DFT results

With LDA, we obtain for GaLiO₂ (P4/mmm, #123) (uniaxially strained by -0.8% along [001]) a me* of 0.21 m0.